Task: estimate the r²SCAN result for migration of the I interstitial in TiAlN₂ in I4₁/amd, no. 141 (at rest I takes a site of N and pushes that atom out, at the highest saddle for diffusion within the (001) plane, I next to 4 N and 3 Al and 4 Ti, host N displaced off the lattice sites).
Answer: net Bader charge of iodine -0.55 e and QTAIM atomic basin volume of I 19.2 Å^3